First-principles data

compound	space group	system	functional	remark	result
Ba3Au4Al4	I-42m	neutral Au interstitial, 33-atom cell	DFT-r2SCAN	-	density of states within about 0.4 eV of the Fermi level 0.508 states/eV per atom
PtNbGe	P6̄m2	neutral Nb monovacancy, 36-atom supercell	rev-vdW-DF2	-	density of states within about 0.4 eV of the Fermi level 0.584 states/eV per atom
Ni₂FeMn₃	P4/mmm	(110) face, thickness t = 8.1 Å	DFT-r2SCAN	doubtful	work function 4.47 eV
BeZnTe2	Cm	-	MACE-MPA-0 (machine-learned potential)	-	volume 26.2 Å³/atom